EAM (force field) gives AgAl2Cu5 in R-3m a wavenumber of the lowest-lying optical phonon at the Brillouin zone centre (negative if imaginary) of 69.72 1/cm.
LDA gives Al2AsSb in R3m a wavenumber of the lowest-lying optical phonon at the Brillouin zone centre (negative if imaginary) of 56.67 1/cm.
PET-MAD-S 1.6 (machine-learned potential) predicts that Sn2Ge3Si3 in Cm has a wavenumber of the lowest-lying optical phonon at the Brillouin zone centre (negative if imaginary) of 58.78 1/cm.
r²SCAN predicts that TaWSi4 in Cmmm (-1.5% uniaxial strain along [001]) has a wavenumber of the lowest-lying optical phonon at the Brillouin zone centre (negative if imaginary) of 150.1 1/cm.
GGA-PBEsol predicts that dhcp Al has a wavenumber of the lowest-lying optical phonon at the Brillouin zone centre (negative if imaginary) of 84.63 1/cm.
LDA predicts that C15 HfW2 in Fd-3m has a wavenumber of the lowest-lying optical phonon at the Brillouin zone centre (negative if imaginary) of 132.1 1/cm.
GGA-PBE gives a two-dimensional structure of MoS2 (under an in-plane biaxial strain of +3%) a wavenumber of the lowest-lying optical phonon at the Brillouin zone centre (negative if imaginary) of 266.4 1/cm.
GGA-PBE predicts that BaO2STi in Pmm2 has a wavenumber of the lowest-lying optical phonon at the Brillouin zone centre (negative if imaginary) of -64.83 1/cm, a mean high-frequency relative permittivity of 6.412 and a n_∞ (orientational average) of 2.532.
WC gives CaLiSb in P4/nmm a wavenumber of the lowest-lying optical phonon at the Brillouin zone centre (negative if imaginary) of 79.22 1/cm.
PET-OMat-S+D3(BJ) (machine-learned potential) gives MoS4Sn in P-6m2 a wavenumber of the lowest-lying optical phonon at the Brillouin zone centre (negative if imaginary) of 29.44 1/cm.
GGA-PBE predicts that a two-dimensional structure of ordered HfS1.5Se0.5 (+0.75% in-plane uniaxial strain perpendicular to the shortest lattice vector) has a wavenumber of the lowest-lying optical phonon at the Brillouin zone centre (negative if imaginary) of 51.34 1/cm.
SevenNet-l3i5 (machine-learned potential) predicts that NbO4Sc in P2_1 has a wavenumber of the lowest-lying optical phonon at the Brillouin zone centre (negative if imaginary) of 108.1 1/cm.
PET-OMAD-S (machine-learned potential) predicts that CdS in P6_3mc (in the CdSe lattice) has a wavenumber of the lowest-lying optical phonon at the Brillouin zone centre (negative if imaginary) of 49.86 1/cm.
CHGNet 0.3.0+D3(BJ) (machine-learned potential) gives ordered Hf0.5Ti0.5S2 in P2/m (+2.25% [010]/[001] shear strain) a wavenumber of the lowest-lying optical phonon at the Brillouin zone centre (negative if imaginary) of -39.59 1/cm.
GGA-PBEsol gives ScInN2 in R-3m (at 4 GPa) a wavenumber of the lowest-lying optical phonon at the Brillouin zone centre (negative if imaginary) of 142.0 1/cm and a mean high-frequency relative permittivity of 8.961.
MACE-MPA-0 (machine-learned potential) predicts that CeOCl in P4/nmm has a wavenumber of the lowest-lying optical phonon at the Brillouin zone centre (negative if imaginary) of 102.1 1/cm.